{"compound": "CoAl", "space_group": "P4/mmm", "system": "Zn at the Al position, -0.5% biaxial strain in the (001) plane, 1/16 doping", "method": "GGA-PBE", "substitution energy [eV]": 1.09}
{"compound": "RbKCl₂", "space_group": "P4/mmm", "system": "Ba at the K position, 1 of 8 replaced", "method": "LDA", "substitution energy [eV]": 0.79}